| Formula | Space group | Theory | Bulk modulus [GPa] |
|---|---|---|---|
| orthorhombic IrMoTi₃ | Cmcm, orthorhombic | DFT (r2SCAN) | 179 |